DFT results

Crystal & System & Functional & Remark & Result \\
\hline
one Si atom filling a single Rh vacancy 2.3 Å beneath the Al/Rh-terminated (110) facet of RhAl & - & BEEF-vdW on rescaled rev-vdW-DF2 geometries & the same calculation in rev-vdW-DF2 missed its lab check on pure metals; metastable, as a structure with a displaced host atom lies lower & E$_{sub}$ (Si replacing Rh, solid Si and Rh as references) 2.70 eV; segregation energy relative to the equivalent site 4.3 Å below the surface (negative if this site is favored) -0.78 eV \\
bare Ru(0001) & full inhibitor layer of methoxytrimethylsilane (bound by SiMe3(OMe) → SiC4H11O* + ½ H2), 1.57 nm² cell, 2.5 molecules per nm² & r2SCAN+rVV10 & a molecule has in effect broken & work function Φ 3.16 eV \\
Si3N4 on the polar faces of Al0.25Ga0.75N & N atom (bonded to 1 H at 1.04 Å, 2 Si at 1.78 to 1.89 Å and 1 Ga at 2.17 Å; 1.5 Å into the amorphous Si3N4 from the interface at the metal face (0001) of Al0.25Ga0.75N) in a stack & HSE06 hybrid DFT & one small model of the interface & IAO partial charge on N in the ground state -0.91 e \\
wz-AlN:Be,Ti with 16.7% Be and 16.7% Ti as percentages of all cation sites & 0 GPa, Al$_{32}$Be$_{8}$Ti$_{8}$N$_{48}$ quasirandom supercell, single configuration, one polar domain & r2SCAN meta-GGA & not checked against measurements & e33 2.21 C/m2; e31 -0.42 C/m2; e15 -0.07 C/m2; e$_{31}$,eff of a substrate-clamped thin film -1.42 C/m2 \\
otherwise H-saturated Si(110) surface & band of the Si-H stretch of SiH bonded to three Si (2 modes per cell) at the reacting site before the step SiH3* → SiH* + H2(g) (at two bonded surface atoms (Si-SiH3 and Si-H)), simulation cell of 1.3 nm² & r2SCAN+rVV10 & not checked against measurements; this method's intensities are noisy on Si and Ge, and weak ones by twofold or more & integrated IR absorption intensity per cell, polarised along the surface normal 15 km/mol \\
amorphous In$_{2}$O$_{3}$ & In atom (bonded to 5 O; 2.80 Å from the defect) at interstitial H (charge -1; as H on metal; nearest metals In at 1.9 Å, In at 2.0 Å, In at 2.8 Å, In at 2.8 Å and In at 3.1 Å) & r2SCAN meta-GGA & not checked against measurements; a learned potential made the glass; usually not the lowest form at this charge; includes a lasting rearrangement of the glass; without the cell's charged background, about 0.2 eV higher per unit of positive charge; with the core hole its sign may differ & initial-state ΔBE(In 1s) vs. the In mean in the defect-free film -0.11 eV; defect-induced initial-state shift in the In 1s binding energy of the same atom 0.03 eV \\
aqueous ligand substitution [MoO$_{2}$(OH)$_{2}$(H$_{2}$O)] + C$_{4}$H$_{6}$O$_{5}$ → [MoO$_{2}$(C$_{4}$H$_{4}$O$_{5}$)(H$_{2}$O)$_{2}$] + H$_{2}$O & ligand, in any protonation state: L-malate & DLPNO-CCSD(T)/CBS//B3LYP-D4 plus ωB97M-V/SMD solvation with no outer waters & not checked against measurements, and ωB97M-V/SMD's mean absolute error on binding constants is 8.1 log units & logarithm of the equilibrium constant (log_10 K) at 25 °C 2.9 \\
bare (110) face of molybdenum & full inhibitor layer of acetic acid (bound by AcOH → C2H3O* + O* + ½ H2), 1.54 nm² supercell, coverage of 3.9 molecules/nm² & optB88-vdW//r2SCAN+rVV10 & r2SCAN+rVV10 missed its lab check on layers' densities and losses; the first product reacted further & total reaction energy of the layer divided by its number of molecules -3.25 eV; reaction energy for re-adsorption of the most weakly bound molecule -2.69 eV \\